At the r²SCAN + spin-orbit coupling level, Ba3In2Te6 (C2/c) shows a r2SCAN+SOC band gap of 1.53 eV.
According to r²SCAN + spin-orbit coupling, Na4La3BiS8 (R-3m) has a r2SCAN+SOC band gap of 2.40 eV.